First-principles data

SnRb2I6 (P4/mnc, tetragonal) by r2SCAN+rVV10 -> formation energy -1.02 eV per atom